DFT results

With optB88-vdW//rev-vdW-DF2, we obtain for CCO* → C2* + O* on Ir(100) (remark: the same calculation in rev-vdW-DF2 missed its lab check) an activation barrier from the adsorbed reactant of 2.52 eV.

Calculations on the reaction AlH(N(CH3)2)2* → AlH(N(CH3)2)* + N(CH3)2* on Al-terminated NiAl(100) with RPBE//rev-vdW-DF2 yield an activation barrier from the adsorbed reactant of 0.82 eV and an energy of the transition state relative to the gas-phase reactant of -1.13 eV.